Computed values

crystal	symmetry	functional	electronic heat capacity coefficient γel [mJ/(mol K²)]
KBaHg2	Fm-3m	PBEsol with the coupling to phonons	17.73
tetragonal Lu2 Ru1 Tl1	P4/mmm	PBEsol with the coupling to phonons	5.05
trigonal Al4 Si2 Sr3	P-3m1	PBEsol with the coupling to phonons	16.17
CuIn	P6/mmm	PBEsol with the coupling to phonons	2.07
cubic Hg2 Lu1 Y1	Fm-3m	PBEsol with the coupling to phonons	10.30
ScNi	Pm-3m	PBEsol with the coupling to phonons	3.99
Cu2PSe4	I-42m	PBEsol with the coupling to phonons	28.53
tetragonal B1 Ca1 Os1	P4/nmm	PBEsol with the coupling to phonons	7.51
rock salt GaTe	Fm-3m	PBEsol with the coupling to phonons	2.79
tetragonal Al2 Pd2 Sr1	I4/mmm	PBEsol with the coupling to phonons	9.63
rhombohedral Ga3 Pd4 Si1	R3	PBEsol with the coupling to phonons	4.78
cubic H3 La1 Pd1	Pm-3m	PBEsol with the coupling to phonons	4.98
Ca2GaAlSi2	P3m1	PBEsol with the coupling to phonons	11.56
tetragonal Ba1 Ga2 Ge2	I4/mmm	PBEsol with the coupling to phonons	9.35
cubic Al1 Be1 Li1 Pd1	F-43m	PBEsol with the coupling to phonons	4.03
tetragonal Ag3 Pd1	I4/mmm	PBEsol with the coupling to phonons	3.24